Compound  System  Method  Remark  Mean ICOHP for S-Al pairs where the added S binds to 3 Al [eV]  Mean BO(S–Al) by ICOBI, added S bonded to 3 Al
S adsorbed on clean Al(110), coverage 2.2 nm⁻²  simulation cell with a 0.90 nm² cross-section parallel to the surface  r2SCAN+rVV10  from a provisional projection  -4.28  0.62